DFT results

| Crystal | Symmetry | Case | Functional | Remark | Result |
|---|---|---|---|---|---|
| conversion of adsorbed CH2 and adsorbed oxygen into adsorbed CH and adsorbed OH on Mo(111) | - | - | harmonic transition-state theory on RPBE//rev-vdW-DF2 | - | common logarithm of the rate constant of the forward reaction in s⁻¹ per site, at 200 °C and unit coverages 6.5; common logarithm of the rate constant of the forward reaction in s⁻¹ per site, at 300 °C and unit coverages 7.5; common logarithm of the rate constant of the forward reaction in s⁻¹ per site, at 400 °C and unit coverages 8.3; base-10 logarithm of the per-site reverse rate constant in s⁻¹ at 300 °C and unit coverages 7.9 |
| pristine α-Al2O3(0001) | - | ordered monolayer of the alcohol C12H26O (R-OH → RO* + H*, R = dodecyl, H* on a surface anion), 5.11 molecules/nm², 1 per cell | rev-vdW-DF2 | this kind of calculation missed its lab check; such tilts were far too large | cant angle of the chains from the surface normal 32 deg |
| polar orthorhombic HfO2 (space group 29) with cation-site Nd at 6.25% and compensating O vacancies on 1.56% of the O sublattice | - | zero external stress, single Hf30Nd2O63 SQS cell, concerted ferroelectric switching by O migration across the cation layers via Pbcm | DFT (r2SCAN) | the same calculation in r2SCAN+rVV10 missed its lab check; real films switch at far lower fields | forward-switching intrinsic Ec, from the steepest gradient of the energy–polarization path 18.8 MV/cm; backward-switching intrinsic Ec, from the steepest gradient of the energy–polarization path 18.5 MV/cm |
| CH3CCH* on Al/Ir-terminated IrAl(110) | - | - | optB88-vdW//rev-vdW-DF2 | the same calculation in rev-vdW-DF2 missed its lab check | binding energy to the surface (negative if bound) -2.55 eV; formation energy referenced to gas-phase CH4 and H2 2.22 eV |
| SrAg5 | P6/mmm | (10-10) top surface, current along [0001], single crystal with fully diffuse surfaces | r²SCAN + a Boltzmann size-effect model | not checked against measurements; its bulk resistivity comes from a calculation that missed its lab check | electrical resistivity as a 5 nm thin film at 295 K 10.1 μΩ·cm; electrical resistivity as a 10 nm thin film at 295 K 7.52 μΩ·cm; electrical resistivity as a 20 nm thin film at 295 K 6.08 μΩ·cm |
| Cu_2/α-cristobalite SiO2(101) with 4.9 single Si–OH groups per nm² | - | most stable 3D or vertical isomer | r²SCAN+rVV10 | - | d_min(Cu-Cu) in the cluster 2.20 Å; distance to the nearest surface O atom 1.95 Å; net Bader charge of the cluster 0.12 e; cluster-projected net spin moment, Hirshfeld scheme 0.0 Bohr magnetons; metal–support adhesion energy of the whole cluster, with the free cluster held in its adsorbed shape (positive if bound) 1.39 eV |
| gas-phase ion-pair formation e⁻ + Zn(CH2SiMe3)Cl → ZnCl⁻ + CH2SiMe3⁺ (rearranged) + e⁻ | - | - | r²SCAN-D4//ωB97X-D3(BJ) | not checked against measurements | 0 K thermochemical threshold energy 7.57 eV |
| Ga (single atom) / free-standing pristine 1L 1H-WSe2 | - | relaxed adsorption geometry | r²SCAN+rVV10 | this method missed its lab check | vertical distance from the sheet midplane 3.56 Å |
| proton dissociation step [Sn(OH)(H2O)5]^3+ <=> [Sn(OH)2(H2O)4]^2+ + H^+ in water | - | - | ωB97M-V/SMD//B3LYP-D4 with 12 explicit outer waters | this method missed its lab check; the method's mean absolute error on like measurements is 1.6 log units | −log₁₀ Ka (T = 25 °C) -2.0; ΔrG° at 25 °C -11.2 kJ/mol |
| rutile TiO2 supercell (8 formula units) with 1 Ge substituting for Ti | - | (101) film coherently strained to MoO2, space group P1, axes of the ideal rutile cell | DFT (LDA) | the same calculation in PBEsol on the r2SCAN+rVV10 structure missed its lab check | electronic contribution to the permittivity along a 6.04; ε^∞_bb 6.34; optical-frequency dielectric constant for E ∥ c 8.00 |
| near-interfacial V_O in an amorphous HfO2/SiO2 bilayer, both layers amorphous | - | 0.8 Å into the amorphous SiO2 from interface 1, total charge +2, reaction: H in the O vacancy + H on a nearby anion → the vacancy + H2 | HISS | one path at one site in one model; an end point may not be fully relaxed; may include a change elsewhere in the stack; more than one step, with one saddle converged; the products have a lower arrangement; not checked against measurements | activation energy for the reverse reaction, Ea,r 1.09 eV |
| gaseous GeHF | - | name: fluorogermylene | ωB97M-V//ωB97X-D3(BJ) | - | Ge 4p character of the added electron's orbital in the geometry-optimised anion 94 %; F 2p character of the added electron's orbital in the geometry-optimised anion 5 %; √⟨r²⟩ of the excess-electron orbital at the anion's equilibrium structure 2.0 Å |
| orthorhombic LaNiSi2 | Cmcm | after r2SCAN structural relaxation, unit cell with c < a < b | r²SCAN with spin–orbit coupling + Boltzmann transport with a constant relaxation time | the same calculation in r2SCAN missed its lab check on Hall coefficients for a constant mean free path; so anisotropic that a polycrystal's value can lie far from the mean | ordinary Hall coefficient R0 at 295 K in a weak field parallel to a (negative for electron-like carriers) 3.20 ×10⁻¹⁰ m³/C; ordinary RH (B ∥ b, B → 0, 295 K) 0.317 ×10⁻¹⁰ m³/C; initial slope dρ_H/dB of the ordinary Hall resistivity at 295 K for B ∥ c (negative if electron-like) 3.21 ×10⁻¹⁰ m³/C; direction-averaged ordinary low-field Hall coefficient RH at 295 K (negative for electrons) 2.24 ×10⁻¹⁰ m³/C |
| one Pb atom on unsupported monolayer h-BN with a four-atom pore (one B and its three neighbours missing) | - | relaxed adsorption geometry | r²SCAN+rVV10 | this method missed its lab check | vertical distance from the sheet midplane 1.90 Å |
| bare W(110) | - | reaction MoOF4 → MoF4* + O* at a full inhibitor layer of acetic acid (bound by AcOH → C2H3O2* + ½ H2; 7.4 per nm²), 1.48 nm² cell | rev-vdW-DF2//r²SCAN+rVV10 | not checked against measurements; from a constrained structure, not a true saddle; the inhibitors move aside, over an unknown barrier | transition-state level, with the zero of energy at the separated reactants 1.63 eV; ΔE‡ shift of the TS level by the inhibitor (inhibited − uninhibited, best site on each) 5.22 eV |
| Ru_2 on clean MgO(100) | - | adsorbed without reacting with the surface | HSE06+D3(BJ)//r²SCAN+rVV10 | the same calculation in r2SCAN+rVV10 missed its lab check | energy of the heaped or upright form less the flat-lying form 1.16 eV |
| oxidative addition MoCl4(g) + H2(g) → MoH2Cl4(g) | - | - | r²SCAN-D4 on a saddle from the learned potential OrbMol-v2 | not checked against measurements; DFT didn't confirm this saddle | transition-state electronic energy relative to the separated reactants (triplet path) 246.1 kJ/mol |
| Ga2O3 with an amorphous structure | - | Ga atom (bonded to 5 O; 2.86 Å from the defect) at interstitial H (charge -1; as H on metal; nearest metals Ga at 1.6 Å, Ga at 2.8 Å, Ga at 2.9 Å, Ga at 3.0 Å and Ga at 3.2 Å) | HSE06 on r²SCAN geometries | such values missed their lab check; a learned potential made the glass; usually not the lowest form at this charge | ⁷¹Ga quadrupole coupling constant (C_Q) -11.9 MHz |
| β-Si3N4 | P63/m | C on Si's site next to O on N's site, charge 0, spin 1/2, on the N site with 3 Si at a mean 1.73 Å, about Cs symmetry, nucleus: Si with 4 N at 1.73 to 1.78 Å, 2.9 Å from the atom with the most spin, mean of 2 alike | r²SCAN on HSE06 geometries | - | spin-up minus spin-down electron count in the atom's Voronoi cell 0.026 electrons |
| reaction Mo(N(CH3)2)4* → Mo(CH3NCH2)(N(CH3)2)3* + H* on Si-terminated tetragonal MoSi2(112) precovered with 15.7 Si per nm² | - | in-plane cell area 1.65 nm² | rev-vdW-DF2 | the barrier may be too high, as the path starts above the reactants' lowest state; the layer rearranges into a lower form than its reference; the search may have missed a lower arrangement of the layer; the layer is metastable | stretched C-H bond length in the TS geometry (bond breaking) 1.72 Å; imaginary frequency of the transition state (magnitude, rigid slab) 455 cm-1; q_Bader(ads) at the TS -1.13 e; change in forward activation energy on including zero-point energy -0.16 eV |
| Ru_6 on clean ZrN(100) | - | most stable of the structures adsorbed flat | r²SCAN+rVV10 | the flat form isn't level | d_min(Ru-Ru) in the cluster 2.36 Å; distance to the nearest surface N atom 1.96 Å; net Bader charge of the cluster -2.68 e; cluster-projected net spin moment, Hirshfeld scheme 1.9 Bohr magnetons; metal–support adhesion energy of the whole cluster, with the free cluster held in its adsorbed shape (positive if bound) 18.24 eV |
| otherwise H-covered diamond(001)-2×1 | - | reaction C2H4(g) → C2H4* (addition to dangling bonds; one C atom bonds to the bare site) at a bare C atom, a neighbouring C bears H, 1.01 nm² cell | ωB97M-V//r²SCAN+rVV10 | not checked against measurements | binding energy before reaction (negative if bound) -0.21 eV; energy of reaction, from isolated reactants to product -1.19 eV |
| amorphous In-Ga-Zn oxide (In:Ga:Zn = 1:1:2) | - | O atom (bonded to 1 Ga and 2 Zn; 3.83 Å from the defect) at an O vacancy (charge +2; the missing O was bonded to 1 In, 1 Ga and 2 Zn; nearest metals Zn at 2.4 Å, Zn at 2.4 Å, Ga at 2.6 Å, Zn at 3.3 Å and Ga at 3.4 Å) | DFT (r2SCAN) | not checked against measurements; a learned potential made the glass; includes a lasting rearrangement of the glass; without the cell's charged background, about 0.2 eV higher per unit of positive charge; with the core hole its sign may differ | O 1s BE shift (initial state only) vs. mean O BE of the defect-free film -0.64 eV; initial-state O 1s core-level binding energy shift relative to the same atom in the defect-free structure -0.22 eV |
| gaseous ZnCl2(AsH3) | - | name: (arsine)dichlorozinc | ωB97M-V//ωB97X-D3(BJ) | DFT may falsely share the charge between the ion's pieces | cation relaxation energy, E(relaxed) − E(at neutral geometry), for a cation in loosely bound fragments -0.98 eV |